* Rh4B3 in #166: r2SCAN meta-GGA (remark: metallic, and in good metals electrons carry most of the heat) Pugh's ratio B/G 2.90, compressional wave velocity 6.38 km s⁻¹, transverse sound velocity 3.10 km s⁻¹, mean sound velocity v_m 3.48 km s⁻¹, Debye temperature θ_D 467 K, minimum phonon thermal conductivity 1.4 W m-1 K-1
* Ta3WRu2 in #74: r2SCAN meta-GGA (remark: metallic, and in good metals electrons carry most of the heat) Pugh's ratio B/G 2.39, compressional wave velocity 5.12 km s⁻¹, transverse sound velocity 2.65 km s⁻¹, mean sound velocity v_m 2.97 km s⁻¹, Debye temperature θ_D 350 K, minimum phonon thermal conductivity 0.91 W m-1 K-1
* BaSrGe3 in Cmcm: r2SCAN meta-GGA (remark: metallic, and in good metals electrons carry most of the heat) Pugh's ratio B/G 1.90, compressional wave velocity 3.55 km s⁻¹, transverse sound velocity 1.97 km s⁻¹, mean sound velocity v_m 2.20 km s⁻¹, Debye temperature θ_D 214 K, minimum phonon thermal conductivity 0.45 W m-1 K-1
* Ca2RhSn8 in #123: r2SCAN meta-GGA (remark: metallic, and in good metals electrons carry most of the heat) Pugh's ratio B/G 2.24, compressional wave velocity 3.74 km s⁻¹, transverse sound velocity 1.98 km s⁻¹, mean sound velocity v_m 2.21 km s⁻¹, Debye temperature θ_D 225 K, minimum phonon thermal conductivity 0.50 W m-1 K-1